Simulation summary

r2SCAN+rVV10 run on (001)-oriented monoclinic ZrO2 after surface hydroxylation (7.5 × 10¹⁴ OH/cm² in bridging sites), surface Zr atom (bonded to 6 O, and to O of the adsorbate; 1.1 Å below the adsorbate-free surface's top heavy atom) beside reacted acetylacetone (enol) (split into C5H7O2 (on Zr) and H (on O)), coverage 0.93 × 10¹⁴ cm⁻² (remark: other products may be lower) finished: minimum Zr–O bond length = 2.06 Å, maximum Zr–O bond length = 2.29 Å, Zr(surface)-O(adsorbate) bond distance = 2.13 Å